Calculated properties

gaseous Fe(CO)3(CNMe), name: tricarbonyl(methyl isocyanide)iron by ωB97M-V//ωB97X-D3(BJ) (remark: a ground state's spin is unsure; spin-contaminated) => anion energy change on optimisation from the neutral molecule's geometry -0.71 eV
gaseous Sn(O)Me, name: methyloxotin by ωB97M-V//ωB97X-D3(BJ) => anion energy change on optimisation from the neutral molecule's geometry -0.09 eV
gaseous Fe(PF3)3, name: tris(trifluorophosphine)iron by ωB97M-V//ωB97X-D3(BJ) (remark: a ground state's spin is unsure) => anion energy change on optimisation from the neutral molecule's geometry -0.26 eV
gaseous Mo(EtCp)(CO), name: carbonyl(ethylcyclopentadienyl)molybdenum by ωB97M-V//ωB97X-D3(BJ) (remark: a ground state's spin is unsure; spin-contaminated) => anion energy change on optimisation from the neutral molecule's geometry -0.05 eV